Q: What does HISS give for an O vacancy with added H and OH near the interface of SiO2 on Si(001) (model 3) (5.6 Å into the amorphous SiO2 from interface 1) (remark: one site in one model; a lower structure may be missing; not checked against measurements)?
A: The passivation reaction energy (negative = exothermic) with H2 and O2 molecules as reservoirs, EF at mid-gap of Si is -5.41 eV and the passivation reaction energy (negative if exothermic) from H2O (Fermi level at mid-gap of Si) is -2.65 eV.